Simulation summary

6-cation-layer free-standing (101̄0) slab of hexagonal wurtzite AlN (P63mc), 2×1 lateral supercell (A = 31 Å²), top and bottom surfaces each carrying 1 NH₃ by r2SCAN+rVV10 (remark: not checked against measurements) => change from the bulk in the spacing between cation layers 1 and 2 (counted from the surface, mean of both faces) 0.1 %, change from the bulk in the spacing between cation layers 2 and 3 (counted from the surface, mean of both faces) -0.1 %, change from the bulk in the spacing between cation layers 3 and 4 (counted from the surface, mean of both faces) 0.0 %